LiYbSb (No. 62) by r²SCAN, harmonic => average force constant of the Sb atoms from the r2SCAN meta-GGA 87 N/m
AgHg3SbO6 (No. 167) by r²SCAN, harmonic => average force constant of the Sb atoms from the r2SCAN meta-GGA 526 N/m